We ran r2SCAN on HfHgLaAs3 (space group P21/m) and found that its lowest zone-center optical phonon frequency (negative if imaginary) is 36.03 cm^-1. We ran PBEsol on Pb5Au2O8 (space group I4/mmm) (on the lattice of Ba5Au2O8) and found that its lowest zone-center optical phonon frequency (negative if imaginary) is -56.55 cm^-1. We ran HSEsol on Al3Cu3NbTa (space group P4mm) and found that its lowest zone-center optical phonon frequency (negative if imaginary) is 114.7 cm^-1. When Ba2STe (space group P4/mmm) is calculated with SG4, the lowest zone-center optical phonon frequency (negative if imaginary) is 41.70 cm^-1. We ran PBEsol on CdCu2SiO4 (space group C2/m) (fixed Cu2ZnSiO4 cell) and found that its lowest zone-center optical phonon frequency (negative if imaginary) is 101.1 cm^-1, its average high-frequency dielectric constant is 6.111 and its directionally averaged long-wavelength refractive index is 2.472. We ran PBEsol on Hg4BeSe5 (space group I-4) and found that its lowest zone-center optical phonon frequency (negative if imaginary) is 26.32 cm^-1. When PtSe2 (platinum diselenide) (space group R-3m) (under 1 GPa pressure) is calculated with rVV10, the lowest zone-center optical phonon frequency (negative if imaginary) is 158.3 cm^-1. We ran r2SCAN on Sn2Ge3C (space group P3m1) (biaxially strained by +2.4% in the (10-10) plane) and found that its lowest zone-center optical phonon frequency (negative if imaginary) is 48.96 cm^-1. When NaLiZnSe2 (space group P3m1) is calculated with PBEsol, the lowest zone-center optical phonon frequency (negative if imaginary) is 72.82 cm^-1. We ran PET-OMAD-S (machine-learned potential) on Ti6C3N2 (space group C2/m) and found that its lowest zone-center optical phonon frequency (negative if imaginary) is 256.4 cm^-1. When Sn3Se4Te2 (space group P3m1) (under 3 GPa pressure) is calculated with rVV10 (remark: doubtful: it relaxed to a cell whose proportions differ from the given one's by over 8%), the lowest zone-center optical phonon frequency (negative if imaginary) is 21.49 cm^-1. We ran GFN1-xTB (tight binding) on wurtzite indium phosphide (shear strain of +3% between the [11-20] and [0001] directions) and found that its lowest zone-center optical phonon frequency (negative if imaginary) is 45.96 cm^-1. We ran r2SCAN on In3Cd2NaBa6 (space group Immm) (biaxially strained by +2% in the (010) plane) and found that its lowest zone-center optical phonon frequency (negative if imaginary) is 24.15 cm^-1. We ran MACE-MPA-0 (machine-learned potential) on AgInTe2 (silver indium telluride) (space group I-42d) and found that its lowest zone-center optical phonon frequency (negative if imaginary) is 28.65 cm^-1. When zinc-blende gallium antimonide (shear strain of +4.5% between the [110] and [001] directions) is calculated with BLYP, the lowest zone-center optical phonon frequency (negative if imaginary) is 186.7 cm^-1. We ran Stillinger-Weber (force field) on Zn2HgCdSe4 (space group P-42m) (shear strain of +3% between the [110] and [001] directions) and found that its lowest zone-center optical phonon frequency (negative if imaginary) is 81.77 cm^-1.